Within MACE-MPA-0 (machine-learned potential), OsY (space group P6<sub>3</sub>/mmc) is found to have a formation energy of -0.14 eV atom⁻¹.
Within DFT-LDA, CuIr<sub>2</sub>Y<sub>2</sub> (space group Immm) (remark: doubtful: it includes the strain energy of another functional's geometry) is found to have a formation energy of -0.63 eV atom⁻¹.
Within MACE-MPA-0 (machine-learned potential), Mn2NiPt9 (space group P-3m1) is found to have a formation energy of -0.27 eV atom⁻¹.
Tl2At3 (space group I41/amd) was studied in hybrid DFT (HSE06), where its formation energy equals -0.79 eV atom⁻¹.
Within hybrid DFT (HSE06), cubic PbTiO3 (space group Pm-3m) is found to have a formation energy of -2.34 eV atom⁻¹. In the lab, PbTiO3 (distorted CaTiO3 type, P4mm) shows a formation enthalpy of -286.5 kcal/mol, or -2.485 eV/atom (298 K).
Within DFT-LDA, Sb<sub>2</sub>AlAs<sub>3</sub> (space group P-3m1) is found to have a formation energy of -0.05 eV atom⁻¹.
Within DFT-LDA, SnHfSSe3 (space group P3m1) (remark: doubtful: it includes the strain energy of another functional's geometry) is found to have a formation energy of -0.86 eV atom⁻¹.
PbMgSeTe (space group R3m) was studied in PET-OMAD-S (machine-learned potential), where its formation energy equals -0.71 eV atom⁻¹.